{"formula": "ZrTi2PtSi4", "sg": "Pm", "xc": "PET-OMat-S (machine-learned potential)", "remark": "without LO-TO splitting", "highest Γ-point phonon frequency [cm⁻¹]": 383}